Simulation summary

With r2SCAN+rVV10, we obtain for dichlorobis(cyclopentadienyl)hafnium adsorbed on amorphous Al₂O₃ with 7.2 OH/nm² (1.11 nm² periodic slab model) (remark: one patch of a glass that a learned potential made; the slab has a lower form) a change in the cell's dipole moment on adsorption (positive if its positive end points outward) of 0.12 e Å, a zero-point correction to the adsorption energy of 0.05 eV and a harmonic entropy of adsorption (250 °C, 1 bar) of -204 J/(mol K).
Calculations on a Ga atom (bonded to 5 O; 3.78 Å from the defect) at an O vacancy holding two H (charge 0; as two H on metals; the missing O was bonded to 2 Ga and 1 Zn; nearest metals Ga at 1.9 Å, Zn at 2.1 Å, Ga at 2.5 Å, Ga at 3.1 Å and Zn at 3.4 Å) in amorphous InGaZnO₄ (a-InGaZnO₄) with r²SCAN (remark: not checked against measurements; a learned potential made the glass; with the core hole its sign may differ) yield an initial-state Ga 1s binding-energy shift (relative to its element's mean in the defect-free film) of 0.12 eV and an initial-state Ga 1s binding-energy shift (relative to the same atom without the defect) of -0.02 eV.
With ωB97M-V//ωB97X-D3(BJ), we obtain for gaseous Rh(CO)(py) (name: carbonyl(pyridine)rhodium) (remark: not checked against measurements) an adiabatic electron affinity (the anion is rearranged) of 1.00 eV.
With GGA-PBEsol, we obtain for the band of the bend of OH bonded to Si (mixed with the Si-O stretch of OH bonded to Si; the lower in wavenumber of 2 such; 2 modes per cell) at the reacting site before the step O-H* + MoOCl4 → O-MoOCl3* + HCl on α-cristobalite SiO2(101) with 4.9 single silanols per nm² (1.6 nm² cell) (remark: not checked against measurements; rough, from few k-points) an infrared intensity (per cell, summed over both in-plane directions) of 110 km/mol.
Calculations on the reaction Ti(CH3C(CH2)CH3)CpCl2* → TiCpCl2* + CH3C(CH2)CH3* on Al-terminated γ-TiAl(110) with optB88-vdW//rev-vdW-DF2 (remark: this method puts whole depositions too far uphill) yield a reaction energy (each species adsorbed separately) of -0.95 eV.
Calculations on the CH₃C(O)CHCHCHCHCH* + O* → CH₂C(O)CHCHCHCHCH* + OH* step on the (110) surface of Mo with optB88-vdW//rev-vdW-DF2 (remark: the same calculation in rev-vdW-DF2 missed its lab check; the barrier may be too low, as DFT didn't follow the whole path) yield an activation barrier from the separately adsorbed reactants of 1.41 eV.
With r2SCAN ΔSCF on r2SCAN+rVV10 geometries, we obtain for an N atom (in C6H18N3Zr; bonded to 2 C and Zr) of the adsorbed product of the step O-H* + Zr(NMe2)4 → O-Zr(NMe2)3* + HNMe2 on HfO₂(1̄11) (monoclinic, hydroxylated, 2.3 terminal OH nm⁻² + 2.3 bridging OH nm⁻²) (at a coverage of 0.76/nm²) (remark: its lab check passed, but had no case like this; the product may have lower forms) a core-level N 1s binding energy (from the vacuum level of the adsorbate-free surface, calibrated to one measured line) of 402.71 eV.
Calculations on CCCHCHCHCHCHO/Cu(111) with rev-vdW-DF2 (remark: this method missed its lab check) yield a formation energy (against CH4(g), H2O(g) and H2(g)) of 9.92 eV.
With LAK, we obtain for an O vacancy in a stack of amorphous HfO2 between TiN(001) electrodes with 5.2 more O per nm² (8.0 Å from the electrode's outer plane at interface 2, in the amorphous HfO2, at a site bonded to 4 Hf, 8.6×10¹³ per cm²) (remark: one site in one model; only metastable here) a charge state at the electrode's Fermi level of 2 e and a number of Bader electrons that the electrode gains from the defect of 0.69.
Calculations on the band of the symmetric Ge-H stretch of GeH3 bonded to Ge (2 modes per cell) at the reacting site after the step Ge2H6(g) → GeH3* + GeH3* (at the two atoms of one dimer (bare Ge and bare Ge)) on Si (001) (2×1 phase, H-capped elsewhere) (slab model with a cell area of 2.4 nm²) with r2SCAN+rVV10 (remark: the product may have lower forms) yield a mean length of the stretching bonds of 1.529 Å and a Cartesian force constant between the bond's two atoms (along the bond) of 15.7 eV/Å².
Calculations on the N₂O adsorption complex on clean Ru(0001) (adsorbed without dissociation, 0.99/nm²) with rev-vdW-DF2 (remark: at best metastable, as a reacted form is lower in r2SCAN+rVV10) yield a shortest bond from adsorbate N to surface Ru of 1.99 Å.
With HSE06 on r2SCAN geometries, we obtain for an O atom (bonded to 3 In and 1 Zn; 2.84 Å from the defect) at interstitial H (charge -1; as H on metal; nearest metals In at 1.8 Å, In at 2.0 Å, In at 3.0 Å, Ga at 3.0 Å and Zn at 3.2 Å) in a-InGaZnO (In:Ga:Zn = 2:1:2) (remark: such values missed their lab check; a learned potential made the glass; usually not the lowest form at this charge) a quadrupole coupling C_Q of ¹⁷O of 2.46 MHz.
With harmonic transition-state theory on r2SCAN+rVV10//rev-vdW-DF2, we obtain for the reaction C2H5* → C2H4* + H* on Co/Si-terminated CoSi2(110) (remark: the same calculation in rev-vdW-DF2 missed its lab check on barriers; the barrier may be too low, as DFT didn't follow the whole path) a log10 of the forward rate constant in s⁻¹ (200 °C) of 7.5, a log10 of the forward rate constant in s⁻¹ (300 °C) of 8.4, a log10 of the forward rate constant in s⁻¹ (400 °C) of 9.0 and a log10 of the backward rate constant in s⁻¹ (300 °C, per site at unit coverages) of 6.2.
With r2SCAN+rVV10, we obtain for Br-substituted anatase TiO₂(101), with 3.4 O/nm² of the initially bare surface replaced by 2 Br per O (in-plane supercell area: 1.16 nm2) a mean Bader charge before the modification (surface Ti bonded to 1 Br of the added atoms) of 2.31 e, a mean Bader charge after the modification (surface Ti bonded to 1 Br of the added atoms) of 2.27 e, a mean length of the intact back bonds to O before the modification (surface Ti bonded to 1 Br of the added atoms) of 1.963 Å and a mean length of the intact back bonds to O after the modification (surface Ti bonded to 1 Br of the added atoms) of 1.936 Å.
With LAK ΔSCF on r2SCAN geometries, we obtain for an O atom (of a hydroxyl; neighbours Zn at 1.89 Å (which has 4 O), Zn at 2.13 Å (6 O); H at 0.967 Å; 0.97 Å from the defect) at interstitial H (charge -1; as a hydroxyl; nearest metals Ga at 2.3 Å, Zn at 2.3 Å, Zn at 2.4 Å, Zn at 2.6 Å and Zn at 2.7 Å) in amorphous Ga-Zn-O with Ga:Zn = 1:2 (remark: a learned potential made the glass; metals trap two of the electrons, and in HSE06 such forms are almost never as stable as charge +1; includes a lasting rearrangement of the glass; without the cell's charged background, about 0.2 eV higher per unit of positive charge) a core-level O 1s binding-energy shift (relative to its element's mean in the defect-free film) of 0.55 eV.
With ωB97M-V//ωB97X-D3(BJ), we obtain for gaseous TaOF3 (name: trifluorooxotantalum) a Ta 5d share of the extra electron's orbital in the relaxed anion of 49 %, a Ta 6s share of the extra electron's orbital in the relaxed anion of 30 %, a F 2p share of the extra electron's orbital in the relaxed anion of 7 %, a O 2p share of the extra electron's orbital in the relaxed anion of 5 %, a share of the extra electron's orbital in the relaxed anion that lies outside the free atoms' occupied shells of 7 % and a root-mean-square radius of the extra electron's orbital in the relaxed anion of 1.7 Å.
Calculations on Sc-substituted polar orthorhombic ZrO₂ with Sc on 12.5% of cation sites and 3.12% of the O sites vacant to compensate it (fully relaxed, single Zr₂₈Sc₄O₆₂ SQS) with DFT-LDA (remark: not checked against measurements; the polar phase is strongly distorted) yield a Hill bulk modulus of 213 GPa and a Hill shear modulus of 82 GPa.
Calculations on an isolated pair of neutral Cu and Y atoms (lowest electronic state found, spin-unrestricted) with scalar-relativistic r2SCAN yield an expectation value of S² (2 Å apart) of 2.01 and an expectation value of S² (2.2 Å apart) of 0.71.
Calculations on the gas-phase reaction NbF5 + H2O → NbF4(OH) + HF with PBE0-D3(BJ) yield a magnitude of the transition state's imaginary frequency of 492 cm-1, a O-H distance in the transition state (breaking bond) of 1.296 Å, a Nb-F distance in the transition state (breaking bond) of 2.202 Å, a F-H distance in the transition state (forming bond) of 1.084 Å and a Nb-O distance in the transition state (forming bond) of 2.052 Å.
Calculations on the gas-phase reaction e + C₂F₅Cl → CF₂ClCF₂ + F⁺ + 2e (parent molecule: chloropentafluoroethane) with B2GP-PLYP-D3(BJ)//ωB97X-D3(BJ) (remark: this method's mean absolute error is over its lab check's limit) yield a thermochemical threshold energy at 0 K of 22.55 eV.
Calculations on a C atom (in C2H8N, which has no bond to the surface; bonded to 3 H and N; one of 2 alike) of reacted HNMe2 (turned into C2H8N (with H from the slab, with no bond to the surface)) on (111)-oriented TiN with O on every N site of the next growth layer and H attached to one of every three such O atoms (at a coverage of 1.08/nm²) with RPBE ΔSCF on r2SCAN+rVV10 geometries (remark: its lab check passed, but had no case like this; an idealized termination; other products may be lower; the hole is probably overscreened in this small cell; a charge-transfer final state, so the main line may lie higher) yield a core-level C 1s binding energy (from the Fermi level, calibrated to one measured line) of 287.63 eV.
Calculations on MoOI₂ on Si-terminated Mo₅Si₃(110) with optB88-vdW//rev-vdW-DF2 (remark: the same calculation in rev-vdW-DF2 missed its lab check on binding energies) yield a harmonic free energy of adsorption at 10 Pa (200 °C) of -3.06 eV, a harmonic free energy of adsorption at 10 Pa (300 °C) of -2.73 eV and a harmonic free energy of adsorption at 10 Pa (400 °C) of -2.41 eV.
Calculations on an O atom (of a hydroxyl; neighbours Zn at 1.98 Å (which has 4 O), In at 2.17 Å (4 O), In at 2.21 Å (6 O); H at 1.012 Å; 1.01 Å from the defect) at interstitial H (charge -1; as a hydroxyl; nearest metals Zn at 2.4 Å, Ga at 2.5 Å, In at 2.7 Å, In at 2.7 Å and In at 2.7 Å) in a-InGaZnO (In:Ga:Zn = 2:1:3) with r2SCAN ΔSCF (remark: a learned potential made the glass; metals trap two of the electrons, and in HSE06 such forms are almost never as stable as charge +1; includes a lasting rearrangement of the glass; without the cell's charged background, about 0.2 eV higher per unit of positive charge) yield a core-level O 1s binding-energy shift (relative to its element's mean in the defect-free film) of 0.82 eV.
Calculations on Se on N's site in β-Si3N4 (space group P63/m) (2c (on the threefold axis) N site, charge +1, no free-carrier scattering, averaged over directions) with HSE06 (partly with r2SCAN force constants) + T-matrix and Boltzmann transport (remark: the same calculation in r2SCAN missed its lab check on dopants that give free carriers; the defect's scattering is probably a little low; this method makes the pure crystal's conductivity far too high) yield a lattice thermal conductivity at 300 K (1e17 defects/cm³) of 204 W/(m K), a lattice thermal conductivity at 300 K (1e18 defects/cm³) of 197 W/(m K), a lattice thermal conductivity at 300 K (1e19 defects/cm³) of 163 W/(m K), a lattice thermal conductivity at 300 K (1e20 defects/cm³) of 86.1 W/(m K) and a lattice thermal conductivity at 300 K (1e21 defects/cm³) of 30.4 W/(m K).
Calculations on the reaction HCO* → CO* + H* on Pt(111) with r2SCAN+rVV10//rev-vdW-DF2 (remark: the same calculation in rev-vdW-DF2 missed its lab check) yield an activation barrier from the adsorbed reactant of 0.26 eV.
Calculations on hexagonal close-packed Ti (crystal structure from r2SCAN) with LAK + Boltzmann transport with a constant relaxation time (remark: the same calculation in r2SCAN missed its lab check on Hall coefficients for a constant mean free path; the lattice has imaginary phonons at 295 K in one or more functionals) yield an ordinary weak-field Hall coefficient at 295 K (negative if electron-like) (field along a) of -1.72 ×10⁻¹⁰ m³/C, an ordinary weak-field Hall coefficient at 295 K (negative if electron-like) (field along c) of 0.391 ×10⁻¹⁰ m³/C and an ordinary weak-field Hall coefficient at 295 K (negative if electron-like) (averaged over directions) of -1.02 ×10⁻¹⁰ m³/C.
With scalar-relativistic r2SCAN, we obtain for an isolated system of one neutral iron atom and one neutral gallium atom (lowest electronic state found, unrestricted calculation) a net number of unpaired spins (0.6 Å apart) of 1, a net number of unpaired spins (0.7 Å apart) of 1, a net number of unpaired spins (0.8 Å apart) of 1, a net number of unpaired spins (0.9 Å apart) of 1, a net number of unpaired spins (1 Å apart) of 1 and a net number of unpaired spins (1.1 Å apart) of 1.
Calculations on an O atom (neighbours Ga at 1.85 Å (which has 4 O), Ga at 1.96 Å (5 O), Zn at 2.08 Å (5 O), In at 2.19 Å (5 O)) in a-InGaZnO (In:Ga:Zn = 1:2:1) (quenched, defect-free, sample ID 2) with LAK ΔSCF on r2SCAN geometries (remark: not checked against measurements; a learned potential made the glass) yield a core-level O 1s binding-energy shift (relative to its element's mean in the defect-free film) of 0.30 eV.
With rev-vdW-DF2 on r2SCAN+rVV10 geometries, we obtain for the reaction Si-O + H2 → Si-H + H-O of one molecule with one Si-O bond in phosphosilicate glass (PSG) with P:Si = 1:8 (Si₃₂P₄O₇₄ model) (single typical site: bond length 1.62 Å, Si under attack with 4 O neighbors, departing O with 2 Si neighbors and a bond angle of 137°) (remark: not checked against measurements; the glass is a bond-switching model) an energy of the molecule beside the bond before it reacts (relative to the free gas and the empty glass) of 0.07 eV.
With r²SCAN, we obtain for a Ru_{Ga} center in zinc-blende GaP a distance from the Ru atom to its nearest neighbour, P (charge +1) of 2.29 Å, a displacement of the Ru atom from the lattice site (charge +1) of 0.05 Å, a distance from the Ru atom to its nearest neighbour, P (charge 0) of 2.29 Å, a displacement of the Ru atom from the lattice site (charge 0) of 0.06 Å, a distance from the Ru atom to its nearest neighbour, P (charge -1) of 2.26 Å and a displacement of the Ru atom from the lattice site (charge -1) of 0.23 Å.
With r²SCAN, we obtain for oxygen interstitial (O_i) in a-In-Ga-Zn-O with In:Ga:Zn = 1:3:2 (peroxide dumbbell when relaxed at charge 0, O–Ga 1.96 Å and O–Zn 2.13 Å at one end, O–Ga 1.94/2.19 Å at the other) (remark: a learned potential made the glass; not checked against measurements, and a related check on crystals missed; one site in one model) a transition level above valence band (0/-2) of 0.70 eV.
Calculations on the decomposition of surface-bound CH₃ to surface-bound CH₂ and hydrogen adatom on Rh(211) with rev-vdW-DF2 (remark: this method missed its lab check) yield an activation barrier from the adsorbed reactant of 0.40 eV.